Computed values

Crystal & Case & Theory & Remark & Result \\
\hline
the aqueous cleavage of the Si-Si bond of SiH2(SiH3)-SiH3 (a cluster model of silicon) by HCl & 3 further explicit waters, etchant at 1 mol/L, its parts already together, direct path with no adduct & LC-ωPBE-D3(BJ)/SMD//B3LYP-D4 & this method missed its lab check & Gibbs energy change ΔG for forming the prereaction complex from the separated reactants at 25 °C 27.5 kJ mol⁻¹; Gibbs energy of the transition state relative to the separated reactants (Si-Cl forms, Si-Si breaks and H transfer, 25 °C) 135.0 kJ/mol; ΔG of the product complex vs. separated reactants (25 °C) -24.2 kJ mol⁻¹ \\
Sn–O bond cleavage by F⁻ in the tin silicate cluster model Sn(OH)3-OSi(OH)3 in aqueous solution & 3 additional explicit waters, etchant concentration 1 mol/L, via initial coordination of the entering group to the metal & LC-ωPBE-D3(BJ)/SMD//B3LYP-D4 & this method missed its lab check; includes the metal's uptake of water; the metal may hold too few waters; forms with a further bridge, which can be much lower, were left out & Gibbs energy change ΔG for forming the prereaction complex from the separated reactants at 25 °C -22.4 kJ mol⁻¹; ΔG‡(TS1) vs. separated reactants (Sn–F formation, 25 °C) -5.1 kJ mol⁻¹; ΔG of the first intermediate (bond unbroken, new non-aqua ligand on the metal) vs. separated reactants at 25 °C -58.0 kJ mol⁻¹; ΔG(separated reactants → TS2) at 25 °C with 2 H transfers in TS2 -27.6 kJ mol⁻¹; second-intermediate free energy referenced to the free reactants (bond not yet broken, entering group other than water bonded to the metal, 25 °C) -42.2 kJ mol⁻¹; Gibbs free energy of TS3 (Sn-O bond cleavage) relative to the separated reactants at 25 °C -23.8 kJ mol⁻¹ \\
oxidative reaction of H2O2 with the Ge–H bond of Ge(SiH3)2(OH)–H (a molecular model of SiGe) in aqueous medium & etchant conc. 1 M, single-step oxidation, 3 added explicit H₂O & r2SCAN-D4/SMD//B3LYP-D4 & this method missed its lab check & Gibbs energy change ΔG for forming the prereaction complex from the separated reactants at 25 °C 15.1 kJ mol⁻¹; transition-state free energy at 25 °C referenced to infinitely separated reactants (Ge–O and H–O bonds formed, Ge–H and O–O bonds broken, 3 H transferred) 77.3 kJ mol⁻¹; ΔG of the product complex vs. separated reactants (25 °C) -365.4 kJ mol⁻¹ \\
SiF2-Si + HO2⁻ reaction (aqueous Si-Si oxidation, Si(100) modeled as an edge of the H-terminated Si10 cage) & 1 M etchant, +3 explicit H2O, multi-step oxidation & LC-ωPBE-D3(BJ)/SMD//B3LYP-D4 & this method missed its lab check & Gibbs energy change ΔG for forming the prereaction complex from the separated reactants at 25 °C 30.6 kJ mol⁻¹; Gibbs free energy of the intermediate (adduct) relative to the separated reactants at 25 °C -38.0 kJ mol⁻¹; ΔG‡ of TS2 for Si–O formation with Si–Si cleavage, O–O cleavage and H transfer at 25 °C, measured from the separated reactants 4.7 kJ mol⁻¹; ΔG of the product complex vs. separated reactants (25 °C) -560.7 kJ mol⁻¹ \\